At the DFT (PBEsol) level, the perovskite phase of SrTiO3 ((110) film at +0.5% biaxial strain, space group Cc, pseudocubic axes a ≤ b) (remark: not checked against measurements; functionals disagree on how polar it is; omits the quantum motion that keeps real SrTiO3 non-polar) shows an average polar displacement of Ti along a of 0.048 Å, an avg. Ti polar shift ∥ b of 0.047 Å and a site-averaged Ti polar displacement δc of 0.076 Å.
At the DFT (PBEsol) level, polar Pca2₁ Hf0.5Zr0.5O2 containing Ca on 6.25% of cation sites together with compensating O-site vacancies on 3.12% of O sites ((001) film, in-plane biaxial strain +2%, a single quasi-random Hf15Zr15Ca2O62 configuration) (remark: not checked against measurements) shows a cell parameter a of 5.354 Å, a b-axis lattice parameter of 5.140 Å and a cell parameter c of 5.034 Å.
At the r²SCAN+rVV10//rev-vdW-DF2 level, the reaction HCN* → CN* + H* on Si-terminated CoSi2(111) (remark: not checked against measurements) shows a reaction energy at infinite separation of the adsorbed species of 0.23 eV.
At the RPBE level, a Ta adatom on Co(0001) (remark: the same calculation in r2SCAN+rVV10 missed its lab check on metal adatoms) shows an adatom adsorption energy, E_ads = E(slab+atom) − E(slab) − E(atom) of -6.006 eV.
At the CCSD(T)//ωB97X-D3(BJ) level, the gas-phase dissociation LuMe → Lu + CH3 (remark: not checked against measurements; an atom's spin-orbit lowering may be too small) shows a bond dissociation energy (BDE) at 0 K of 3.15 eV.
According to rev-vdW-DF2, CoCp(CO)2 adsorbed on Ru(0001), with a quarter layer of O in hcp hollows (2×2) (undissociated, 0.99 molecules/nm²) has a shortest bond from adsorbate Co to surface Ru of 2.61 Å.
According to rev-vdW-DF2, antiparallel BL HfS2 in the AbC AcB → AbC BaC sliding transition (anion sites in capitals, lowest plane first, at a biaxial strain of -2%) (remark: not checked against measurements) has a lattice parameter fixed to that of the isolated monolayer at the same strain of 3.545 Å, a change in electrostatic potential difference across the slab (vacuum above minus vacuum below) of -133.1 mV, a 2D switchable OOP polarization (half the absolute change in dipole moment per area) of 0.589 pC/m, a monolayer C11^2D of 94.2 N/m and a monolayer C12^2D of 19.5 N/m.
According to rev-vdW-DF2, In on Ga's site in free-standing monolayer GaS (remark: not checked against measurements) has a neutral formation energy referenced to solid In and solid Ga of 0.40 eV.
At the r2SCAN meta-GGA level, W substituting for Sc at the Σ5 (210)[001] symmetric tilt grain boundary in L12 Al3Sc (solute coverage 0.89 atoms/nm²) shows a shortest W–Al interatomic distance of 2.66 Å and a GB expansion along the plane normal, referenced to the clean GB of 0.02 Å.
According to harmonic transition-state theory on RPBE//rev-vdW-DF2, the dissociation of Mo((CH3)3CN)(NH2)* into Mo(NH2)* and (CH3)3CN* on Mo/N-terminated β-Mo2N(001) (remark: the program warned about an electronic state) has a log10 of the forward rate coefficient in s⁻¹ at 200 °C of -5.5, a log10 of the forward rate coefficient in s⁻¹ at 300 °C of -2.4 and a log10 of the forward rate coefficient in s⁻¹ at 400 °C of -0.2.
At the r²SCAN+rVV10 level, a short-circuited Ag(001)/PbZr0.5Ti0.5O3(001)/Ag(001) capacitor with a tetragonal P4mm film (17 cation planes thick, ending in PbO, ordered alloy, fcc Ag strained to fit the film, single domain) (remark: this method missed its lab check; an interface reacted; includes any change in the interface's bonding) shows a change in electron Schottky barrier height on polarization reversal (P away from minus toward the electrode) of 0.31 eV, a Φn(P away from electrode) − Φn(P toward electrode), scaled to a thick film of 0.32 eV and an effective screening length λ of 0.017 Å.
At the optB88-vdW//r²SCAN+rVV10 level, an inhibitor layer of aniline (bound by aniline → C6H6N* + H*) on pristine RuO2(110) (slab cell with a surface area of 1.18 nm²) (remark: r2SCAN+rVV10 missed its lab check on layers' densities and losses; another form of the layer is likelier; its electronic state is in doubt) shows a mean reaction energy of the molecules added between 0 and 0.9 per nm² of -2.39 eV, a mean reaction energy of the molecules added between 0.9 and 1.7 per nm² of -2.48 eV and a mean reaction energy of the molecules added between 1.7 and 2.6 per nm² of -1.82 eV.
At the harmonic transition-state theory on r²SCAN+rVV10//rev-vdW-DF2 level, the reaction AlH(CH3)2Cl* → AlH(CH3)Cl* + CH3* on Al-terminated θ-CuAl2(001) (remark: the same calculation in rev-vdW-DF2 missed its lab check on barriers) shows a log10 of the reverse rate coefficient in s⁻¹ per surface site at 300 °C, for unit coverages of the reacting species of 7.2.
At the harmonic transition-state theory on rev-vdW-DF2 level, the bond scission of adsorbed CHC(O)O that gives CC(O)O* and H* on molybdenum (110) (remark: this method missed its lab check on barriers) shows a log10 of the forward rate coefficient in s⁻¹ at 200 °C of 5.7, a log10 of the forward rate coefficient in s⁻¹ at 300 °C of 6.9, a log10 of the forward rate coefficient in s⁻¹ at 400 °C of 7.7 and a log10 of the reverse rate coefficient in s⁻¹ per surface site at 300 °C, for unit coverages of the reacting species of 4.5.
At the r²SCAN on r²SCAN+rVV10 geometries level, an F atom (bonded to Al of the surface) of reacted HF (split into F (on Al) and H (on N)) on pristine AlN(10-10) (coverage = 1.08/nm2) (remark: other products may be lower) shows a net Bader charge of the fluorine atom in the ground state of -0.87 e, a net Bader charge of the core-ionized fluorine atom, core-hole charge included of -0.01 e and a ΔN_Bader of the adsorbate (core-hole state minus ground state, overestimates charge transfer) of 0.14.
According to HSE06 (partly with r²SCAN force constants) + T-matrix and Boltzmann transport, interstitial Cu (Cu(i)) in diamond cubic elemental silicon [No. 227] (q = +1, no scattering by free electrons or holes) (remark: the same calculation in r2SCAN missed its lab check on dopants that give free carriers) has a κ_lat(300 K) at a defect concentration of 1×10¹⁷ cm⁻³ of 173 W m⁻¹ K⁻¹, a phonon heat conductivity for 1 × 10¹⁸ defects per cubic centimetre at 300 K of 167 W m⁻¹ K⁻¹, a lattice thermal conductivity (LTC) with 1 × 10^19 defects/cm^3 at T = 300 K of 145 W m⁻¹ K⁻¹, a phonon thermal conductivity at 300 K and a defect density of 1 × 10²⁰ cm⁻³ of 86.0 W m⁻¹ K⁻¹ and a phonon heat conductivity for 1 × 10²¹ defects per cubic centimeter at 300 K of 31.8 W m⁻¹ K⁻¹.
According to r²SCAN+rVV10, the etch step (*Ge)(*GeH)GeF2 + HF(g) → (*Ge)GeF3 + *GeH2 (HF breaking the Ge-Ge chain bond; once the site has reacted with 1 HF) on Ge(110):H (1 H per top Ge) (1.36 nm² slab model) (remark: not checked against measurements) has an adsorption energy of the pre-reaction complex (negative if exothermic) of -0.38 eV and an energy of reaction (infinitely separated reactants to product) of 0.01 eV.
At the transition-state theory on PBE0-D3(BJ) level, the gas-phase reaction Zn(OiPr)2 + H2S → Zn(OiPr)(SH) + iPrOH (remark: not checked against measurements; the reactants first form a complex; the barrier from the reactants' complex may be much higher) shows a log10 of the reaction frequency per molecule (s⁻¹) in 100 Pa of co-reactant at 200 °C of 4.7, a log10 of the reaction frequency per molecule (s⁻¹) in 100 Pa of co-reactant at 300 °C of 4.2 and a log10 of the reaction frequency per molecule (s⁻¹) in 100 Pa of co-reactant at 400 °C of 3.9.
According to r²SCAN with a full core hole, an O atom (of a hydroxyl; neighbours Ga at 1.93 Å (which has 5 O), In at 2.12 Å (5 O); H at 0.993 Å; 0.99 Å from the defect) at interstitial H (charge +1; as a hydroxyl; nearest metals Ga at 2.4 Å, In at 2.6 Å, In at 2.6 Å, In at 2.9 Å and In at 3.2 Å) in amorphous In-Ga-O with In:Ga = 1:1 (remark: such values missed their lab check; a learned potential made the glass) has a change in oxygen K-edge X-ray absorption onset energy from that of the same atom without the defect of 1.81 eV and a ΔE_centroid (O K-edge XAS, relative to the same atom without the defect) of 1.03 eV.
According to DFT (PBEsol), polar orthorhombic (Pca21) ZrO2 with Sr on 3.12% of the cation sites and compensating vacancies on 1.56% of the O sites (clamped to the polar phase's (001) plane at -3% biaxial strain, in its own lowest orientation, one quasi-random Zr31SrO63 cell) (remark: not checked against measurements) has a ΔE relative to the polar Pca2_1 film of -57.9 meV per formula unit.
According to HSE06 hybrid DFT, indium atom replacing molybdenum in a free-standing 2H-MoS2 monolayer has a favoured charge state q for EF in the middle of the gap of 0.00 e, a maximum stable charge state of 1 e and a minimum stable defect charge q_min of -1 e.
According to ωB97M-V//r²SCAN+rVV10, the reaction O-H* + O-Hf(C5H5)(NMe2)2* → (O)2Hf(C5H5)(NMe2)* + HNMe2 (later ligand exchange; following O-H* + HfCp(NMe2)3 → O-Hf(C5H5)(NMe2)2* + HNMe2; the grafted Hf is bonded to one O and one OH of the surface) on hydroxylated hexagonal La2O3(0001), with 10.0 OH per nm² (1.20 nm² cell) (remark: r2SCAN+rVV10 missed its lab check on barriers) has a forward activation energy of 0.35 eV, a reverse activation energy from the adsorbed products of 0.46 eV and an Ea,overall incl. desorption (largest energy increase from any state to a later one) of 0.73 eV.
According to ωB97M-V//r²SCAN+rVV10, Hf(NMe2)4 adsorbed on bare wurtzite ZnO(10-10) (coverage 0.54 per nm², intact) (remark: not checked against measurements) has an Ead (negative values indicate attraction to the surface) of -4.22 eV.
According to r2SCAN meta-GGA, the Σ51 (551)[1-10] symmetric tilt grain boundary in rock-salt TiC (remark: not checked against measurements) has a grain boundary energy of 1.848 J m⁻² and an excess volume per unit area of 0.23 Å.